Simulation summary

According to LDA, CrTaNb4N6 [P3m1, trigonal] (in the TiTaNb4N6 lattice) has a density of states within about 0.4 eV of the Fermi energy of 0.315 states/eV per atom and a largest single-site spin moment (m_max) of 0.001 Bohr magnetons.
According to HSE06@PBE, a sheet of CaSn3O4 (+1% biaxial strain in its plane) has a calculated electronic band gap of 2.7 eV.
At the PBE level, Ga3Al2InN3P3 [P31m, trigonal] shows a polycrystalline shear modulus in the Voigt-Reuss-Hill approximation of 54.49 GPa, a Young's modulus (Voigt–Reuss–Hill average) of 139.2 GPa, an elastic modulus C11 of 177.9 GPa, an elastic modulus C12 of 72.26 GPa, an elastic modulus C13 of 54.49 GPa and an elastic modulus C33 of 217.5 GPa.
According to LDA, SrLiSn [P63/mmc, hexagonal] (biaxial ε∥ = +1%, (0001) plane) has an energy relative to the unstrained structure of 1.453 meV/atom and an average of the two in-plane principal stresses (tension taken as positive) of 0.931 GPa.
According to PBE, TiTa2NbC4 [Cm, monoclinic] (biaxial ε∥ = -3%, (010) plane) has a calculated electronic band gap of 0.0 eV.
According to r²SCAN, half-Heusler HoPtBi (remark: doubtful: the average over energy may be far from the value at the Fermi level itself, and can even change the other way) has a density of states within about 0.4 eV of the Fermi energy of 1.237 states/eV per atom.
According to AM05, Ba2ZrTiO6 [P4/mmm] has a calculated minimum direct band gap of 2.011 eV.
At the optB88-vdW level, TaNbW2 [C2/m] (C2/m order with 44% unlike pairs) shows an atomic volume of 17 Å³ per atom.
At the GW (G0W0 from LDA) level, argutite (germanium(IV) oxide) shows a calculated electronic band gap of 3.7 eV. In experiments on it, the band gap is 4.68 eV (rutile).
At the PBE+U level, SrCo4O7 [C2/c, monoclinic] shows an atomic volume of 14 Å³ per atom.
According to PET-OMAD-S (machine-learned potential), Ti4C3N [Pm-3m, cubic] has a lowest zone-center optical phonon frequency (negative if imaginary) of 274.7 cm-1.
According to r2SCAN+D3(BJ)-ATM, aluminium monosulfide [P63mc, hexagonal] has a lowest zone-center optical phonon frequency (negative if imaginary) of 16.45 cm-1, an average high-frequency dielectric constant of 5.319, a n∞ (orientational average) of 2.306 and a birefringence (ne − no) of -0.332.